DFT results

r2SCAN+rVV10 gives the reaction Y(MeCp)3 → C18H20Y* + H* (by C-H scission, on the surface's metal atoms; Y(MeCp)3 = tris(methylcyclopentadienyl)yttrium) at a full inhibitor layer of butanethiol (bound by BuSH → C4H9S* + ½ H2; 5.6 per nm²) on clean TiN(100) (in-plane cell area 1.78 nm²) (remark: not checked against measurements; from a constrained structure, not a true saddle; its electronic state is in doubt; the inhibitors move aside, over an unknown barrier; the reference layer relaxed to a lower form) an activation barrier relative to the adsorbed state of 5.55 eV.

optB88-vdW//r2SCAN+rVV10 gives the reaction MoOCl3* + H2 → MoHOCl2* + HCl on native W oxide modelled as amorphous WO3 at an OH density of 4.1 nm⁻², after the reaction O-H* + MoOCl4 → O-MoOCl3* + HCl (in-plane cell area 1.46 nm²) (remark: not checked against measurements; one patch of a glass that a learned potential made; the precursor's own reaction is doubtful; the reference surface relaxed to a lower form) an activation barrier relative to the adsorbed state of 1.47 eV, an energy of the transition state with respect to the separated reactants of 1.33 eV, a final-state energy with products adsorbed, relative to reactants at infinite separation of 0.85 eV, a ΔEr for non-interacting reactants going to non-interacting products of 1.23 eV and a reaction energy for desorption of the gaseous product of 0.38 eV.

optB88-vdW//r2SCAN+rVV10 gives the reaction Si-H* + MoCl5 → Si-Cl* + MoHCl4 on Si(100)-(2×1) surface with one OH and one H per dimer and all OH groups aligned on one side of the row (in-plane cell area 1.18 nm²) (remark: r2SCAN+rVV10 missed its lab check on barriers; a lower path may exist; a lower, reacted state exists; includes a surface proton's move) an activation barrier relative to the adsorbed state of 1.29 eV.

optB88-vdW//r2SCAN+rVV10 predicts that the reaction RuCp2 → Ru(C5H5)* + C5H5* (RuCp2 = bis(cyclopentadienyl)ruthenium) on bare noncrystalline HfO2 (in-plane cell area 1.19 nm²) (remark: r2SCAN+rVV10 missed its lab check on barriers; an approximate top, which may be no true saddle; one patch of a glass that a learned potential made) has an activation barrier relative to the adsorbed state of 1.67 eV and an energy of the transition state with respect to the separated reactants of 0.54 eV.

ωB97M-V//r2SCAN+rVV10 gives the reaction C2F3O2* + H2 → CF3COOH + H* at a full inhibitor layer of CF3COOH (bound by CF3COOH + OH* → C2O2F3* + H2O; 3.4 per nm²) on amorphous SiO2 with 4.1 OH/nm² (in-plane cell area 1.45 nm²) (remark: r2SCAN+rVV10 missed its lab check on layers' densities and losses; one patch of a glass that a learned potential made; the slab has a lower form) an activation barrier relative to the adsorbed state of 2.10 eV, an energy of the transition state with respect to the separated reactants of 1.98 eV, a final-state energy with products adsorbed, relative to reactants at infinite separation of 0.55 eV, a ΔEr for non-interacting reactants going to non-interacting products of 1.04 eV and a reaction energy for desorption of the gaseous product of 0.49 eV.

HSE06-D3(BJ)//r2SCAN+rVV10 predicts that the reaction Si-H* + HfCp(NMe2)3 → Si-Hf(C5H5)(NMe2)2* + HNMe2 (HfCp(NMe2)3 = (cyclopentadienyl)tris(dimethylamido)hafnium) on β-Si3N4(0001) with Si-H and NH surface densities of 6.0 and 6.0 nm⁻² (in-plane cell area 1.50 nm²) (remark: r2SCAN+rVV10 missed its lab check on barriers; a lower path may exist) has an activation barrier relative to the adsorbed state of 1.92 eV and an energy of the transition state with respect to the separated reactants of 1.00 eV.

r2SCAN+rVV10 predicts that the reaction C4H7O2* → C4H7O* + O* at a full inhibitor layer of butanoic acid (bound by nPrCOOH → C4H7O2* + ½ H2; 6.1 per nm²) on bare Cu(111) surface (in-plane cell area 1.48 nm²) (remark: this method missed its lab check on layers' densities and losses) has an energy barrier to reaction of 2.21 eV.

HSE06-D3(BJ)//r2SCAN+rVV10 gives the reaction C6H11O* + H* → C6H12O at a full inhibitor layer of 3-hexyne (bound by hexyne + H* → C6H11*; 2.8 per nm²) on model of the native oxide film on cobalt, wurtzite CoO(0001) with bridging OH at a surface density of 5.7 nm⁻² (in-plane cell area 1.40 nm²) (remark: r2SCAN+rVV10 missed its lab check on layers' densities and losses; the saddle may be that of another motion) an energy barrier to reaction of 1.90 eV.